Computed values

HSE06 on r2SCAN geometries predicts that an O atom (bonded to 1 In, 1 Ga and 1 Zn; 3.17 Å from the defect) at interstitial H (charge +1; as a hydroxyl; nearest metals Zn at 2.4 Å, Zn at 2.5 Å, In at 2.6 Å, In at 2.8 Å and Ga at 3.3 Å) in amorphous InGaZnO4 (cooled at 3 K/ps) (remark: such values missed their lab check; a learned potential made the glass) has a ¹⁷O quadrupole coupling constant (C_Q) of -4.06 MHz.